Simulation summary

TiNbGe<sub>4</sub> in F222, at 5 GPa | SCAN | theoretical energy band gap: 0.00 eV
KSrNbTaO<sub>6</sub> in F-43m, on the lattice of KSrNbBiO6 | PBEsol | theoretical energy band gap: 0.00 eV
B<sub>2</sub>CS in R3m | HSE06@PBE | theoretical energy band gap: 1.84 eV
Sr<sub>2</sub>MoWO<sub>8</sub> in I-4, on the lattice of Ba2MoWO8 | HSE06@PBE | theoretical energy band gap: 5.78 eV
BaCaTi2O6 in P4/mmm, -1.5% biaxial strain in the (001) plane | r2SCAN | theoretical energy band gap: 2.25 eV
LiAsF6 in R-3, on the lattice of LiPF6 | optB88-vdW | theoretical energy band gap: 4.61 eV
ScAl3O6 in R3, on the lattice of ScGa3O6 | PBE0 | theoretical energy band gap: 6.91 eV
Al4PAs3 in Pmm2 | LDA | theoretical energy band gap: 1.18 eV
WMoSe<sub>2</sub>Te<sub>2</sub> in P3m1, +3% biaxial strain in the (0001) plane, other dimensions held | GW (G0W0@PBE) | theoretical energy band gap: 0.78 eV
SrMg<sub>2</sub>Bi<sub>2</sub> in P-3m1 | GW (G0W0@PBE) | theoretical energy band gap: 0.98 eV
MgZnSn<sub>2</sub>O<sub>6</sub> in R3 | HSE06@PBE | theoretical energy band gap: 4.09 eV
kesterite-type Cu<sub>2</sub>ZnSnSe<sub>4</sub>, -0.75% biaxial strain in the (001) plane | PBE0 | theoretical energy band gap: 1.37 eV [lab value: unstrained Cu2ZnSnSe4 (kesterite, I-4): band gap 1.0 eV (approximate value)]
SiGeP<sub>2</sub>O in P2<sub>1</sub> | HSE06@PBE | theoretical energy band gap: 1.99 eV
SiO2 in P6222 | RPBE | theoretical energy band gap: 5.82 eV [lab value: SiO2 (amorphous): band gap 8.9 eV (approximate)]
Al3NP2 in P3m1 | PBE+D3 (remark: doubtful: the gap is so narrow that the bands may be crossed or inverted) | theoretical energy band gap: 0.10 eV
In<sub>2</sub>GaAlAs<sub>4</sub> in Cm | HSE06 | theoretical energy band gap: 1.05 eV